r2SCAN predicts that MgSO4 (Cmcm) has a dE_g/dT near 300 K (fixed lattice, r2SCAN phonons) of -0.919 meV/K.
r2SCAN predicts that chalcopyrite ZnSnP2 (I-42d) has a dE_g/dT near 300 K (fixed lattice, r2SCAN phonons) of -0.288 meV/K.
r2SCAN gives Ag₂BeSnSe₄ (I4̄, #82) a dE_g/dT near 300 K (fixed lattice, r2SCAN phonons) of -0.135 meV/K.